Simulation summary

Within r2SCAN, Cu₂SiTe₂Se (Cmc2₁) is found to have a formation enthalpy of -0.16 eV/atom.
Within r2SCAN, potassium strontium chromium oxide (K₂SrCr₂O₈) (R-3m) is found to have a formation enthalpy of -2.35 eV/atom.
Within r2SCAN+rVV10, Hg₃Se₂Cl₂ (I2₁3) is found to have a formation enthalpy of -0.59 eV/atom.
Within r2SCAN, YbZn2P2 (P-3m1) is found to have a formation enthalpy of -0.86 eV/atom.
protactinium arsenide (PaAs₂) (P4/nmm) was studied in r2SCAN, where its formation enthalpy equals -1.06 eV/atom.
Bi2Cu(SeO3)4 (P21/c) was studied in r2SCAN, where its formation enthalpy equals -0.98 eV/atom.
silver copper aluminum telluride (AgCuAl₂Te₄) (I-42m) was studied in r2SCAN+rVV10, where its formation enthalpy equals -0.38 eV/atom.
trigonal Cr₂S₃ was studied in r2SCAN, where its formation enthalpy equals -1.04 eV/atom. Measurements on Cr2S3 (phase not stated) find a formation enthalpy of -110 kcal/mol (298 K).
lanthanum bismuth oxide (LaBi₅O₉) (Cm) was studied in r2SCAN+rVV10, where its formation enthalpy equals -1.70 eV/atom.
tavorite LiV(PO₄)F was studied in r2SCAN+U, where its formation enthalpy equals -2.74 eV/atom.
calcium lead oxide (Ca₂PbO₄) (Pbam) was studied in r2SCAN, where its formation enthalpy equals -2.36 eV/atom.
rock-salt ThC (Fm-3m) was studied in r2SCAN, where its formation enthalpy equals -0.41 eV/atom. Measurements on it find a formation enthalpy of -29.6 kcal/mol (298.15 K, combustion calorimetry).
Within r2SCAN+rVV10, In₃SbS₆ (P2₁/m) is found to have a formation enthalpy of -0.63 eV/atom.
ytterbium copper antimonide (YbCuSb₂) (P4/nmm) was studied in r2SCAN, where its formation enthalpy equals -0.62 eV/atom.
iron vanadium selenide (Fe₂VSe₄) (C2/m) was studied in r2SCAN+rVV10, where its formation enthalpy equals -0.56 eV/atom.
lithium gallium oxide (LiGaO₂) (Pna2₁) was studied in r2SCAN, where its formation enthalpy equals -2.22 eV/atom.